Calculated properties

Q: What does r2SCAN give for a Ga atom (bonded to 4 O; 3.51 Å from the defect) at an O vacancy (charge 0; the missing O was bonded to 2 Ga and 1 Zn; nearest metals Zn at 1.3 Å, Ga at 1.6 Å, Ga at 1.7 Å, Ga at 3.5 Å and In at 3.8 Å) in low-density amorphous structure of InGaZnO4 at 4.75 grams per cubic centimetre (remark: such values missed their lab check; a learned potential made the glass; the sign means little, as η is near 1)?
A: The ⁷¹Ga quadrupolar coupling constant C_Q is 11.6 MHz and the EFG asymmetry parameter η is 0.99.

Task: estimate the r2SCAN result for a Ga atom (bonded to 4 O; to 5 O without the defect; 2.03 Å from the defect) at an O vacancy (charge +2; the missing O was bonded to 1 In and 2 Ga; nearest metals In at 1.9 Å, Ga at 2.0 Å, Ga at 2.1 Å, In at 3.3 Å and In at 3.4 Å) in amorphous In-Ga oxide (In:Ga = 1:2) (remark: such values missed their lab check; a learned potential made the glass; includes a lasting rearrangement of the glass; the sign means little, as η is near 1).
Answer: ⁷¹Ga quadrupolar coupling constant C_Q -13.0 MHz and EFG asymmetry parameter η 0.90

Task: estimate the LAK on r2SCAN geometries result for a Ga atom (bonded to 4 O; 3.74 Å from the defect) at an O vacancy holding one H (charge -1; as H on metal; the missing O was bonded to 1 In and 2 Ga; nearest metals Ga at 1.4 Å, In at 1.9 Å, Ga at 2.1 Å, In at 3.4 Å and Ga at 3.5 Å) in a-In–Ga–Zn–O with cation ratio In:Ga:Zn = 1:4:1 (remark: such values missed their lab check; a learned potential made the glass; metals trap two of the electrons, and in HSE06 such forms are almost never as stable as charge +1).
Answer: ⁷¹Ga quadrupolar coupling constant C_Q -15.9 MHz

Q: What does HSE06 on r2SCAN geometries give for a Ga atom (bonded to 5 O; 3.85 Å from the defect) at an O vacancy (charge 0; the missing O was bonded to 3 Ga; nearest metals Ga at 1.7 Å, Ga at 1.9 Å, Ga at 3.1 Å, Ga at 3.2 Å and Ga at 3.7 Å) in amorphous Ga2O3 (remark: such values missed their lab check; a learned potential made the glass; includes a lasting rearrangement of the glass)?
A: The ⁷¹Ga quadrupolar coupling constant C_Q is 9.4 MHz.